Calculated properties

C11b molybdenum disilicide
functional: LDA
enthalpy of formation: -0.53 eV/atom
experiment: formation enthalpy = -131.9 kJ/mol, or -0.4557 eV/atom (tetragonal)